Simulation summary

Mn3FeNi4 in P2/m was studied in PET-OMat-S (machine-learned potential), where its ΔH_f equals -0.03 eV per atom.